Q: What does r2SCAN+rVV10 give for Ta(110) bonded to ZrO2(001) (baddeleyite type) (remark: this method failed a lab check: a work of adhesion's change between two substrates)?
A: The reversible work per unit area to separate the interface into two free surfaces is 2.56 J/m^2, the W_adh (upper limit 2 × metal surface energy) is 2.56 J/m^2 and the equilibrium contact angle is 96.0 deg.

Task: estimate the r2SCAN+rVV10 result for cubic CaS(100)/rhombohedral RbYS2(0001).
Answer: work per unit area to separate the interface into two free surfaces 0.154 J/m^2, shortest nearest-neighbour distance across the interface 3.55 angstrom and interface dipole barrier 0.238 eV

Task: estimate the r2SCAN+rVV10 result for Fd-3m Ge(110) on Pnma YScO3(001).
Answer: work per unit area to separate the interface into two free surfaces 1.54 J/m^2, shortest nearest-neighbour distance across the interface 1.93 angstrom and interface dipole barrier 1.41 eV

Task: estimate the r2SCAN+rVV10 result for P6/mmm YGa2(10-11) on I-42d CdGeAs2(110) (remark: this method failed a lab check: work of separation).
Answer: work per unit area to separate the interface into two free surfaces 1.51 J/m^2

Task: estimate the r2SCAN+rVV10 result for γ-Bi2MoO6(100)/hexagonal GaN(11-20).
Answer: work per unit area to separate the interface into two free surfaces 1.97 J/m^2, shortest nearest-neighbour distance across the interface 1.88 angstrom and interface dipole barrier 0.571 eV

Q: What does r2SCAN+rVV10 give for orthorhombic BaSiO3(001)/hexagonal MoTe2(0001)?
A: The work per unit area to separate the interface into two free surfaces is 0.307 J/m^2, the shortest nearest-neighbour distance across the interface is 3.20 angstrom and the interface dipole barrier is -0.337 eV.

Task: estimate the r2SCAN+rVV10 result for Rh(001) on HfO2(101) (tetragonal zirconia structure) (remark: this method failed a lab check: a work of adhesion's change between two substrates).
Answer: reversible work per unit area to separate the interface into two free surfaces 1.64 J/m^2, W_adh (upper limit 2 × metal surface energy) 1.64 J/m^2 and equilibrium contact angle 118 deg

Task: estimate the r2SCAN+rVV10 result for cubic SrF2(111)/trigonal Pr2O3(0001), lattice match 3.
Answer: work per unit area to separate the interface into two free surfaces 0.510 J/m^2, shortest nearest-neighbour distance across the interface 2.35 angstrom and interface dipole barrier -0.630 eV